DFT results

Cr-doped m-HfO$_{2}$ (P21/c), 12.5 cat% Cr, with 3.12% compensating O vacancies, no applied stress, one SQS realization with cell contents Hf$_{28}$Cr$_{4}$O$_{62}$; r²SCAN; average low-frequency dielectric constant at constant strain: 16.9; smallest principal static relative permittivity, strain-clamped: 14.5; intermediate principal value of the clamped static dielectric tensor: 17.5; largest eigenvalue of the static dielectric tensor at fixed strain: 18.6
InGaZnO$_{4}$ (amorphous, quench rate = 3 K/ps), O atom (bonded to 1 In, 1 Ga and 1 Zn; 2.83 Å from the defect) at interstitial H (charge +1; as a hydroxyl; nearest metals Zn at 2.4 Å, Zn at 2.5 Å, In at 2.6 Å, Ga at 2.9 Å and In at 3.0 Å); HSE06 on r2SCAN geometries (remark: such values missed their lab check; a learned potential made the glass; includes a lasting rearrangement of the glass); electric quadrupole coupling constant C_Q of the O-17 nucleus: -5.07 MHz